{"formula": "orthorhombic NiCsBF₆", "sg": "Imma", "xc": "PBE+U", "E_f [eV atom⁻¹]": -2.60}
{"formula": "trigonal Ga₄SeS₃", "sg": "P3m1", "xc": "PBE+D3(BJ)", "E_f [eV atom⁻¹]": -0.67}
{"formula": "tetragonal scandium gallium nitride ScGaN₂", "sg": "P4/mmm", "xc": "SevenNet-l3i5 (machine-learned potential)", "E_f [eV atom⁻¹]": -0.96}
{"formula": "YScO3", "sg": "Pm-3m", "xc": "DFT (PBE)", "E_f [eV atom⁻¹]": -3.07}